Computed values

Q: What does r2SCAN+rVV10 give for the reaction [C4H11O3Si]* + HfCl4 → Cl* + [C4H11O3Si]HfCl3* at a full inhibitor layer of butyltrihydroxysilane (bound by Si(nBu)(OH)3 → SiC4H11O3* + ½ H2; 5.1 per nm²), less one molecule per cell, on clean Ru(0001) surface (supercell area of 1.57 nm²) (remark: not checked against measurements; the reference layer relaxed to a lower form)?
A: The adsorbed-product state energy with respect to the isolated reactants is -0.85 eV.